DFT results

* YPd₅Be₂ [I4/mmm]: DFT-r2SCAN phonon-limited resistivity at 300 K along the best direction in r2SCAN 13.84 μΩ cm, ratio of the highest to the lowest resistivity by direction in r2SCAN 1.18, phonon-limited resistivity at 77 K by Ziman's formula in r2SCAN 2.09 μΩ cm, rise of the phonon-limited resistivity with temperature at 300 K 0.39 % per K, Drude lifetime of the electrons at 300 K in r2SCAN 21.4 fs, plasma energy in r2SCAN 3.86 eV
* SrPbF₆ [R3̄]: DFT-r2SCAN highest vibration at Γ, without the longitudinal shift 520 cm⁻¹, strongest Raman line between 120 and 400 cm⁻¹ 221 cm⁻¹, scattering efficiency of the strongest Raman line between 120 and 400 cm⁻¹ 76.2 10⁻⁹ per cm and steradian, scattering efficiency of all the Raman lines between 120 and 400 cm⁻¹, longitudinal ones aside 145.0 10⁻⁹ per cm and steradian, share of the strongest Raman line between 120 and 400 cm⁻¹ in the spectrum's area 16 %
* Ba₈HfSn₇O₂₄ [I4/mmm]: DFT-r2SCAN volume 14 Å³/atom
* Na2TlYO4 [P2/c], temperature: 300: Boltzmann equation in PET-MAD, on a structure that the potential relaxed and DFT didn't share of the lattice thermal conductivity that is tunnelling between modes at 300 K by the Boltzmann equation in a learned potential 17 %, share of the heat-carrying phonons' scattering that is by four-phonon collisions at 300 K by the Boltzmann equation in a learned potential 13 %, free path beyond which half of the heat is carried at 300 K by the Boltzmann equation in a learned potential 16.2 nm